PBE run on In3N4Sc [Pm-3m] finished: highest Γ-point phonon frequency of the simulation cell = 471.3 cm-1, enthalpy of mixing ΔH_mix from the Fm-3m end members ScN and InN = 55.40 meV/atom